Computed values

DFT-r2SCAN predicts that Ba$_2$Mg$_6$In$_3$ in P-62m has a real dielectric function ε$_1$(633 nm) of -2.9 and an imaginary part of the dielectric function at 633 nm of 14.

DFT-r2SCAN predicts that ScHf$_2$P$_2$ in P4/mbm has a real dielectric function ε$_1$(633 nm) of 4.7 and an imaginary part of the dielectric function at 633 nm of 19.